DFT results

* Cd3S2Se (P-3m1, no. 164), under biaxial strain of +1.5% in the (10-10) plane, other dimensions fixed: PET-OMat-S (machine-learned potential) ΔE vs. the undeformed cell 4.444 meV/atom, average in-plane stress (σxx + σyy)/2 (tensile > 0) 2.094 GPa
* Cr2ZnO4 (I41/amd, no. 141), under biaxial strain of +2.25% in the (001) plane, other dimensions fixed: rigid-ion Morse (force field) (remark: doubtful) ΔE vs. the undeformed cell 13.42 meV/atom, average in-plane stress (σxx + σyy)/2 (tensile > 0) 8.682 GPa
* InGaSb2 (Cm), -1.2% biaxial strain in the (100) plane: PET-OMAD-S (machine-learned potential) ΔE vs. the undeformed cell 2.710 meV/atom, average in-plane stress (σxx + σyy)/2 (tensile > 0) -1.158 GPa
* NbYO4 (P2/c, no. 13), +0.8% biaxial strain parallel to (001): PET-MAD-S 1.6 (machine-learned potential) ΔE vs. the undeformed cell 1.325 meV/atom, average in-plane stress (σxx + σyy)/2 (tensile > 0) 2.139 GPa
* PdPtSi2 (Pmc21, no. 26), +1.5% axial strain along [010] at fixed cross-section: MACE-MPA-0 (machine-learned potential) ΔE vs. the undeformed cell 2.730 meV/atom, uniaxial stress σ (positive in tension) 3.790 GPa
* AlBaGeH (P3m1, no. 156), under uniaxial strain of -0.75% in the [0001] direction: LDA ΔE vs. the undeformed cell 0.202 meV/atom, uniaxial stress σ (positive in tension) -0.424 GPa
* ordered AlP0.25Sb0.75 (Pmm2, no. 25), under biaxial strain of +2% in the (001) plane, other dimensions fixed: PET-OMat-S (machine-learned potential) ΔE vs. the undeformed cell 8.082 meV/atom, average in-plane stress (σxx + σyy)/2 (tensile > 0) 2.261 GPa
* PdCo4 (Cmcm, no. 63), under uniaxial strain of +3% in the [100] direction: SevenNet-l3i5 (machine-learned potential) ΔE vs. the undeformed cell 2.303 meV/atom, uniaxial stress σ (positive in tension) 1.549 GPa
* monoclinic GaInO3, +1.6% biaxial strain parallel to (001): PET-OMat-S (machine-learned potential) ΔE vs. the undeformed cell 5.121 meV/atom, average in-plane stress (σxx + σyy)/2 (tensile > 0) 3.931 GPa
* rocksalt YN (Fm-3m, no. 225), under uniaxial strain of +0.8% in the [110] direction: GGA-PBE ΔE vs. the undeformed cell 0.756 meV/atom, uniaxial stress σ (positive in tension) 2.317 GPa
* ordered W0.5Mo0.5Se0.75Te1.25 (P3m1, no. 156), under biaxial strain of +1.6% in the (0001) plane, other dimensions fixed: rev-vdW-DF2 ΔE vs. the undeformed cell 6.287 meV/atom, average in-plane stress (σxx + σyy)/2 (tensile > 0) 2.691 GPa
* ordered Hf0.5Zr0.5MoSi (Pmc21, no. 26), -1.6% biaxial strain parallel to (001): PET-OMat-S (machine-learned potential) ΔE vs. the undeformed cell 8.947 meV/atom, average in-plane stress (σxx + σyy)/2 (tensile > 0) -5.197 GPa
* Pb3S2Se (Immm, no. 71), under uniaxial strain of -0.75% in the [100] direction: PET-MAD-S 1.6 (machine-learned potential) ΔE vs. the undeformed cell 0.246 meV/atom, uniaxial stress σ (positive in tension) -0.378 GPa
* SnO, sheet, +1.6% in-plane uniaxial strain perpendicular to the shortest lattice vector: GGA-PBEsol ΔE vs. the undeformed cell -0.133 meV/atom, σ2D (uniaxial, tensile positive) -0.081 N/m
* NbTi3O8 (C2/m), +2.4% biaxial strain in the (100) plane, other dimensions held: r²SCAN ΔE vs. the undeformed cell 19.45 meV/atom, average in-plane stress (σxx + σyy)/2 (tensile > 0) 11.92 GPa
* ordered NiHf0.5Ti0.5O3 (R3, no. 146), under biaxial strain of +1.6% in the (0001) plane, other dimensions fixed: PET-OMat-S (machine-learned potential) ΔE vs. the undeformed cell 7.574 meV/atom, average in-plane stress (σxx + σyy)/2 (tensile > 0) 6.732 GPa
* Zn3CaO4 (R3m, no. 160), under uniaxial strain of -1.2% in the [11-20] direction: SevenNet-l3i5 (machine-learned potential) ΔE vs. the undeformed cell 0.529 meV/atom, uniaxial stress σ (positive in tension) -1.081 GPa
* TiZrHfN3 (P3m1, no. 156), under biaxial strain of +2.4% in the (0001) plane, other dimensions fixed: PET-MAD-S 1.6 (machine-learned potential) ΔE vs. the undeformed cell 18.95 meV/atom, average in-plane stress (σxx + σyy)/2 (tensile > 0) 10.77 GPa
* Zn5S4Se (I-4m2), +2.4% biaxial strain in the (001) plane: Stillinger-Weber (force field) ΔE vs. the undeformed cell 7.021 meV/atom, average in-plane stress (σxx + σyy)/2 (tensile > 0) 2.359 GPa
* C40 MoSi2, under biaxial strain of +3.6% in the (0001) plane, other dimensions fixed: GGA-PBEsol ΔE vs. the undeformed cell 48.40 meV/atom, average in-plane stress (σxx + σyy)/2 (tensile > 0) 14.89 GPa
* Pb2CaI6 (P3m1), +1.5% biaxial strain in the (0001) plane, other dimensions held: PET-OMat-S+D3(BJ) (machine-learned potential) ΔE vs. the undeformed cell 1.987 meV/atom, average in-plane stress (σxx + σyy)/2 (tensile > 0) 0.500 GPa
* rutile SnO2 (P42/mnm), +2% biaxial strain in the (110) plane, other dimensions held: rigid-ion Morse (force field) ΔE vs. the undeformed cell 15.67 meV/atom, average in-plane stress (σxx + σyy)/2 (tensile > 0) 9.941 GPa
* ordered NbAs0.5P0.5 (Pc, no. 7), under uniaxial strain of +1.5% in the [010] direction: CHGNet 0.3.0+D3(BJ) (machine-learned potential) ΔE vs. the undeformed cell 1.666 meV/atom, uniaxial stress σ (positive in tension) 2.098 GPa
* CdZnSeTe (R3m), -3.6% biaxial strain in the (10-10) plane: Stillinger-Weber (force field) ΔE vs. the undeformed cell 24.72 meV/atom, average in-plane stress (σxx + σyy)/2 (tensile > 0) -4.109 GPa
* ordered MoS0.5Se1.5, sheet, +4% uniaxial strain along the shortest lattice vector: GFN1-xTB (tight binding) ΔE vs. the undeformed cell 10.87 meV/atom, σ2D (uniaxial, tensile positive) 2.585 N/m
* AlIrCoTi (Pmmm, no. 47), +2% biaxial strain parallel to (010): SevenNet-l3i5 (machine-learned potential) ΔE vs. the undeformed cell 9.148 meV/atom, average in-plane stress (σxx + σyy)/2 (tensile > 0) 5.186 GPa
* InTlMg10 (C2, no. 5), -3.6% biaxial strain parallel to (001): GGA-PBE (remark: doubtful) ΔE vs. the undeformed cell 11.23 meV/atom
* MgCo2Sn2S2 (C2/m), -4.5% biaxial strain in the (001) plane, other dimensions held: PET-OMat-S (machine-learned potential) ΔE vs. the undeformed cell 37.08 meV/atom, average in-plane stress (σxx + σyy)/2 (tensile > 0) -8.617 GPa
* CaRb2H4 (I4/mmm, no. 139), -2% biaxial strain parallel to (110): PET-MAD-S 1.6 (machine-learned potential) ΔE vs. the undeformed cell 2.266 meV/atom, average in-plane stress (σxx + σyy)/2 (tensile > 0) -0.894 GPa
* marcasite-type FeSe2 (Pnnm, no. 58), under uniaxial strain of +3% in the [001] direction: LDA (remark: doubtful) ΔE vs. the undeformed cell 9.906 meV/atom, uniaxial stress σ (positive in tension) 6.719 GPa
* AlScO3 (R3c, no. 161), under biaxial strain of +1.6% in the (0001) plane, other dimensions fixed: rigid-ion Morse (force field) ΔE vs. the undeformed cell 8.836 meV/atom, average in-plane stress (σxx + σyy)/2 (tensile > 0) 8.459 GPa
* Si7C3 (R3m, no. 160), +1.5% biaxial strain parallel to (0001): BLYP (remark: doubtful) ΔE vs. the undeformed cell 3.515 meV/atom